Q: What does LAK ΔSCF on r2SCAN geometries give for the metal atom (of those within 4 Å) whose 1s level changes most at an O vacancy (charge +2) in amorphous Ga2O3 (a-Ga2O3) (remark: not checked against measurements; a learned potential made the glass; some sites aren't minima in HSE06; some sites include a lasting rearrangement of the glass)?
A: The scatter (1σ) of the core-level Ga 2p binding-energy shift (over 39 sites where that is Ga) is 0.39 eV.